DFT results

[DFT-PBEsol] Cd3 S4 Se2 Zn3 in C2/m, No. 12, in the unit cell of Cd3Sn3S4Se2 (remark: doubtful: the gap is so narrow that the bands may be inverted): hole mass (harmonic mean over directions) = 0.733 m_e
[OFR2] O6 Sr2 Ta1 Zr1 in Fm-3m, No. 225, under uniaxial strain of -1.5% in the [110] direction, other dimensions fixed: density of states within about 0.2 eV of the Fermi level = 0.193 states/eV per atom